First-principles data

Compound & Space group & System & Method & Remark & Result \\
\hline
ordered Mg0.5Cd0.5S & #156 & neutral interstitial Mg (Mg_i), 32-atom cell & HSE06 hybrid DFT & - & calculated width of the largest electronic gap close to E_F 1.610 eV; calculated energy gap between occupied and unoccupied states 1.307 eV \\
Hf5NbRu6 & #71 & neutral Ru vacancy (V_Ru) (next to 6 Hf and 2 Nb), 24-atom cell & r²SCAN+SOC & - & DOS within ~0.4 eV of E_F 0.306 states/eV per atom \\
TiTa2NbC4 & #119 & (100) slab, 11.0 Å film & GGA-PBEsol & - & surface energy γ 1.88 J/m^2 \\
Nb4B2SnGe & P-6m2 & neutral Sn-on-Ge antisite, 32-atom cell, from the pure elements & r2SCAN meta-GGA & - & formation energy 0.88 eV \\
Ti2NbPd & #123 & - & r²SCAN+SOC & - & DOS within ~0.2 eV of E_F 0.836 states/eV per atom; mean carrier speed at the Fermi energy 3.726 10⁵ m/s \\
Al4CO4 & #36 & Pb incorporated on the Al sublattice (Pb_Al) (site 3 of 3), 12.5% Pb & optB88-vdW & - & net spin magnetic moment per cell 1 μB; maximum local spin moment 0.267 μB \\
ZnIn3AsSe4 & #1 & - & vdW-DF-cx & - & calculated width of the largest electronic gap close to E_F 0.921 eV; calculated energy gap between occupied and unoccupied states 0.921 eV \\
ordered Hf0.25Ti0.75O2 & #71 & S incorporated on the O sublattice (S_O) (site 2 of 3), 1 in 32 & rev-vdW-DF2 & doubtful: it includes the strain energy of another functional's geometry & substitution energy 4.51 eV \\